Calculated properties

With PBE+D3(BJ), we obtain for a two-dimensional crystal of ordered In0.5Ga0.5Te (remark: doubtful) an E_vac − E_CBM of 3.88 eV.
With r2SCAN meta-GGA, we obtain for a two-dimensional crystal of VReS4 (ε_biax = -2% in plane) an E_vac − E_CBM of 4.31 eV.